Simulation summary

| crystal | symmetry | theory | result |
|---|---|---|---|
| hexagonal ScOsGe | P-62m, #189 | PBEsol | volume per atom 16 Å³ per atom |
| rhombohedral Sc$_2$S$_3$ | R-3c, #167 | r2SCAN+rVV10 | volume per atom 21 Å³ per atom |
| orthorhombic PClF$_4$ | Cmcm, #63 | r2SCAN+rVV10 | density 2.49 g cm⁻³; signed distance to the hull of all other phases (positive above) 31 meV atom⁻¹; cohesive energy of the solid 3.82 eV atom⁻¹ |
| NiAs-type IrSn | - | Meep, on r2SCAN | contrast of the reticle's dense line/space pattern 93.1 %; mask-induced best-focus difference between two pitches 8.4 nm |